Computed values

| formula | case | functional | remark | result |
|---|---|---|---|---|
| glassy InGaZnO₄ | O atom (bonded to 2 Ga and 1 Zn; 3.82 Å from the defect) at an O vacancy (charge +2; the missing O was bonded to 1 In, 1 Ga and 2 Zn; nearest metals Zn at 2.2 Å, Zn at 2.4 Å, In at 2.4 Å, Ga at 3.0 Å and In at 3.6 Å) | DFT-r2SCAN | such values missed their lab check; a learned potential made the glass; includes a lasting rearrangement of the glass | ¹⁷O quadrupolar coupling constant C_Q 3.96 MHz; quadrupolar asymmetry parameter ηQ 0.28 |
| bilayer of α-In2Se3-type Ga2Se3 (fourfold side down) on α-In2Se3-type Ga2Se3 (fourfold side up) sliding from AcBbA BcCaB to AcBbA CaAbC stacking | sites lettered from the bottom, anions in capitals | HSE06-D3(BJ) on r2SCAN+rVV10 geometries | not checked against measurements | shift in the vacuum electrostatic potential step, Δ(V_above − V_below) 27.8 mV; half the magnitude of the change in 2D out-of-plane polarization on switching 0.123 pC/m |
| 2H-MoS2 (P63/mmc) with Nb on 12.5% of the Mo sites (2.3×10²¹ cm⁻³) | bulk layered crystal, periodic array of neutral dopants, at the undoped r2SCAN+rVV10 lattice, no spin-orbit coupling | r2SCAN on r2SCAN+rVV10 geometries | not checked against measurements | energy of the conduction valley at K relative to the band edge (undoped host) 0.064 eV |
| NiAl (110) surface, bare before adsorption, with 8.7 × 10¹⁴ Cl atoms/cm² adsorbed | reaction 1/2 Cl2(g) → Cl(surface), 0.92 nm² cell | rev-vdW-DF2//r2SCAN+rVV10 | r2SCAN+rVV10 missed its lab check | avg. reaction energy, zero to current coverage -1.99 eV; average reaction energy from 4.3 per nm² to this coverage -2.06 eV |
| gaseous AlH(nBu) | name: butylhydridoaluminium | r2SCAN-D4//ωB97X-D3(BJ) | not checked against measurements | first vertical ionization energy 7.05 eV; VEA 0.40 eV; adiabatic electron affinity (AEA) 0.81 eV; vertical detachment energy of the anion 1.09 eV |
| reaction TiCl₄(g) + 4 SiH₂Cl₂(g) → TiSi₂(s) + 2 SiCl₂(g) + 8 HCl(g), per TiCl₄ consumed | - | rev-vdW-DF2 | this method missed its lab check, putting depositions too far uphill | reaction energy (electronic) 8.68 eV; free energy of reaction, ΔGr, at 200 °C and a partial pressure of 1 bar for each gas 5.36 eV; free energy of reaction, ΔGr, at 300 °C and a partial pressure of 1 bar for each gas 4.71 eV; free energy of reaction, ΔGr, at 400 °C and a partial pressure of 1 bar for each gas 4.06 eV |
| t-phase ZrO₂ (space group P42/nmc) with 6.25 cation% Si | clamped to the polar phase's (111) plane at +2% biaxial strain, in its own lowest orientation, one quasi-random Zr30Si2O64 cell | DFT-r2SCAN | not checked against measurements; the tetragonal cell is distorted, and is tetragonal only on average | calculated electronic band gap (counting any defect levels) 4.48 eV |
| CH₃CHOH(a) → CH₃CHO(a) + H(a) on the Co(0001) facet | - | RPBE//rev-vdW-DF2 | - | intrinsic activation energy of the surface step, from the adsorbed reactant 0.77 eV |
| P6_3mc ZnO with a substitutional Si_Zn concentration of 5.9×10²⁰ cm⁻³ (1.39% of Zn sites) | periodic array of neutral dopants, at the undoped r2SCAN lattice, no spin-orbit coupling | LAK on r2SCAN geometries | the same calculation in HSE06 missed its lab check | Fermi level position with respect to the valence band edge (EF − Ev) 2.598 eV; increase in the optical absorption threshold energy 1.273 eV; electron optical mass 0.471 m_0; ωp (unscreened) 1.86 eV |
| pseudomorphic Zn/Rh(110) | - | r2SCAN+rVV10 | - | biaxial misfit strain relative to fcc (110) at equal atomic volume (tensile positive) -1.5 % |
| β-Ga₂O₃ (4̄01)-TB | - | DFT-r2SCAN | - | radius of the largest interstitial hole, to the nearest nucleus 2.15 Å |
| a-InGaZnO (In:Ga:Zn = 2:1:1) | O atom (bonded to 3 In and 1 Ga at 2.07 to 2.21 Å), defect-free, quenched sample 4 | DFT-r2SCAN | such values missed their lab check; a learned potential made the glass | ¹⁷O quadrupolar coupling constant C_Q 2.87 MHz; quadrupolar asymmetry parameter ηQ 0.73 |